PBE0-D3(BJ)//ωB97X-D3(BJ) run on gas-phase dissociative ionization e⁻ + InMe2(OPh) → InMe2 + OPh⁺ + 2 e⁻ (remark: not checked against measurements) finished: thermochemical threshold energy at 0 K = 11.45 eV
PBE0-D3(BJ)//ωB97X-D3(BJ) run on electron ionization of gaseous AlH3(NH3) with neutral loss of AlH3 to leave NH3⁺ and 2 free electrons (remark: not checked against measurements) finished: thermochemical threshold energy at 0 K = 11.18 eV
ωB97M-V//ωB97X-D3(BJ) run on gas-phase DEA reaction SnBr2I + e⁻ → SnBrI⁻ + Br (remark: not checked against measurements) finished: thermochemical threshold energy at 0 K = -0.37 eV
r2SCAN-D4//ωB97X-D3(BJ) run on gas-phase DEA reaction WF2Cl + e⁻ → WFCl⁻ + F (remark: not checked against measurements; a ground state's spin is unsure) finished: thermochemical threshold energy at 0 K = 4.35 eV
ωB97M-V//ωB97X-D3(BJ) run on polar dissociation of an isolated PtBr(CO)2 molecule to PtBr(CO)⁻ and CO⁺ by electron impact (remark: not checked against measurements; unsure, as CCSD(T) disagrees) finished: thermochemical threshold energy at 0 K = 11.71 eV
B2GP-PLYP-D3(BJ)//ωB97X-D3(BJ) run on gas-phase dissociative ionization e⁻ + RuCpMe(CO) → RuCp(CO)⁺ + CH3 + 2 e⁻ (remark: not checked against measurements) finished: thermochemical threshold energy at 0 K = 8.97 eV
ωB97M-V//ωB97X-D3(BJ) run on gas-phase dissociative electron attachment e⁻ + BH(OMe)2 → B(OMe)2⁻ + H (remark: not checked against measurements) finished: thermochemical threshold energy at 0 K = 4.07 eV
CCSD(T)//ωB97X-D3(BJ) run on the gas-phase dissociative electron attachment e⁻ + Bi(vinyl) → Bi⁻ + C2H3 (remark: not checked against measurements) finished: thermochemical threshold energy at 0 K = 1.00 eV
ωB97M-V//ωB97X-D3(BJ) run on ionizing collision of an electron with a free WCl2Br2 molecule producing WClBr2 + Cl⁺ + 2e (remark: not checked against measurements) finished: thermochemical threshold energy at 0 K = 16.82 eV
CCSD(T)//ωB97X-D3(BJ) run on gas-phase DEA reaction ZrHCl + e⁻ → ZrH⁻ + Cl (remark: not checked against measurements) finished: thermochemical threshold energy at 0 K = 4.36 eV
ωB97M-V//ωB97X-D3(BJ) run on reaction Sb(SH)3(g) + e⁻ → Sb(SH)2⁻(g) + SH(g) (remark: not checked against measurements) finished: thermochemical threshold energy at 0 K = 0.66 eV
r2SCAN-D4//ωB97X-D3(BJ) run on ionizing collision of an electron with a free CF3Br molecule producing CF3 + Br⁺ + 2e finished: thermochemical threshold energy at 0 K = 14.72 eV